Task: estimate the PET-OMAD-S (machine-learned potential) result for Sc4PdIn3 in P4/mmm.
Answer: elastic constant C44 53.85 GPa and Poisson's ratio (Hill average) 0.305